Simulation summary

CdSSe4 [Pmn2_1] was studied in DFT-LDA, where its electron effective mass equals 0.29 mₑ.
ordered AlAs0.875Sb0.125 [Pm] was studied in DFT-LDA, where its electron effective mass equals 0.14 mₑ.
Within WC, Al2GaN4Sc [P3m1] is found to have an electron effective mass of 0.26 mₑ.
Within mBJ, ilmenite-type MgO3Si (-1% biaxial strain parallel to (0001)) is found to have an electron effective mass of 0.44 mₑ.
Within GGA-PBE, ScSi2NbO8 [I-4m2] (+3.6% biaxial strain in the (001) plane) (remark: doubtful) is found to have an electron effective mass of 2.43 mₑ.
Ga2Al3P2As3 [Imm2] was studied in revTPSS (remark: doubtful), where its electron effective mass equals 0.33 mₑ.
ordered Hf0.5Zr0.5O2 [I4_1/a] (uniaxial strain ε = +1.2% along [001]) was studied in GGA-PBEsol, where its electron effective mass equals 0.84 mₑ.
scheelite-type O4SrW (-1.5% biaxial strain parallel to (001)) was studied in GGA-PBEsol, where its electron effective mass equals 3.15 mₑ.
ordered In0.75Al0.25P [P-43m] (+2.4% equibiaxial strain in (001), other strain components zero) was studied in GGA-PBE, where its electron effective mass equals 0.06 mₑ.
Within GGA-PBEsol, Cd4SSe3 [Cm] (+2% uniaxial strain along [010]) is found to have an electron effective mass of 0.07 mₑ.
AlBP2 [P3m1] (+2% equibiaxial strain in (0001), other strain components zero) was studied in SCAN, where its electron effective mass equals 0.41 mₑ.
AsIn7P6 [Cm] was studied in GGA-PBEsol, where its electron effective mass equals 0.03 mₑ.